DFT results

According to r²SCAN, a Ga atom (bonded to 4 O; 2.49 Å from the defect) at interstitial H (charge -1; as H on metal; nearest metals Ga at 1.7 Å, Zn at 1.8 Å, Ga at 2.5 Å, In at 2.9 Å and In at 3.2 Å) in amorphous InGaZnO4 (cooled at 3 K/ps) (remark: such values missed their lab check; a learned potential made the glass; usually not the lowest form at this charge) has a C_Q (e²qQ/h) of ⁷¹Ga of -19.2 MHz and an asymmetry η_Q of the quadrupole coupling tensor of 0.34.